Computed values

LDA on r2SCAN+rVV10 geometries run on metal-ferroelectric-metal stack of (111)-oriented Pca2_1 Hf0.5Zr0.5O2 and Ir(111) electrodes at zero bias, 6 cation planes thick, ordered alloy, fcc Ir strained to fit the film, abrupt single-domain model, polarization counted from cubic fluorite, polarized from bottom to top, with one O vacancy in the outermost layer at the bottom interface, one per 45 Å², neutral cell (remark: not checked against measurements) finished: vacancy formation energy E_f (O2 reference at 0 K, no correction) = 3.11 eV